We ran harmonic transition-state theory on r2SCAN+rVV10//rev-vdW-DF2 on the reaction (CH3)2NNH2* → CH3N(CH2)NH2* + H* on Rh(111) precovered with 1.9 (Cp) per nm² (1.57 nm² cell) (remark: the same calculation in rev-vdW-DF2 missed its lab check on clean surfaces' barriers; the slab's lower magnetic state isn't used; may be too fast, as any rise to the separated fragments isn't counted) and found that its lg(k_fwd/s⁻¹) at 200 °C is 6.5, its lg(k_fwd/s⁻¹) at 300 °C is 7.6 and its lg(k_fwd/s⁻¹) at 400 °C is 8.4.
When SiH₄* + Cl* → SiH₃* + HCl* on Ir(111) predosed to 7.8 Cl per nm² (lateral cell area: 1.03 nm²) is calculated with harmonic transition-state theory on rev-vdW-DF2 (remark: this method missed its lab check on clean surfaces' barriers; a pose with a barely broken bond is lower; an adsorbed state may be short-lived; only a state on top of the layer, and a chemisorbed one may have been missed; it may split as it lands; the search may have missed a lower arrangement of the layer; only an estimate, as no saddle converged), the log₁₀(k1/s⁻¹), forward step, per site with θ = 1 for each adsorbed reactant, T = 200 °C is 13.0, the log₁₀(k1/s⁻¹), forward step, per site with θ = 1 for each adsorbed reactant, T = 300 °C is 13.1 and the log₁₀(k1/s⁻¹), forward step, per site with θ = 1 for each adsorbed reactant, T = 400 °C is 13.1.
We ran harmonic transition-state theory on RPBE//rev-vdW-DF2 on CH₃CH₂OH* dissociation to CH₃CH₂O* + H* on CO/Mo(110) with 10.7 CO species/nm² (lateral cell area: 1.12 nm²) (remark: the reactant is unbound in this method, so this means little) and found that its lg(k_fwd/s⁻¹) at 200 °C is 8.3, its lg(k_fwd/s⁻¹) at 300 °C is 9.1 and its lg(k_fwd/s⁻¹) at 400 °C is 9.7.
When CH₃CH(CH₃)OH* dissociation to CH₃CH(CH₂)OH* + H* on CO/Ru(0001) with 9.8 CO species/nm² (lateral cell area: 1.02 nm²) is calculated with harmonic transition-state theory on RPBE//rev-vdW-DF2 (remark: may be too fast, as any rise to the separated fragments isn't counted; the reactant is unbound in this method, so this means little), the lg(k_fwd/s⁻¹) at 200 °C is -1.6, the lg(k_fwd/s⁻¹) at 300 °C is 0.8 and the lg(k_fwd/s⁻¹) at 400 °C is 2.5.
We ran harmonic transition-state theory on optB88-vdW//rev-vdW-DF2 on the reaction cod* → cyclo[CH2CH2CHCHCH2CHCHCH]* + H* on Al/Cu-terminated θ-CuAl2(101) (cod: 1,5-cyclooctadiene) (remark: the same calculation in rev-vdW-DF2 missed its lab check on barriers) and found that its lg(k_fwd/s⁻¹) at 200 °C is 4.3, its lg(k_fwd/s⁻¹) at 300 °C is 5.7, its lg(k_fwd/s⁻¹) at 400 °C is 6.7, its log10(k_rev/s⁻¹) at 300 °C, per site at unit coverages is 6.4 and its log10 of the fraction of gas-phase collisions with the surface that lead to reaction at 300 °C is -4.3.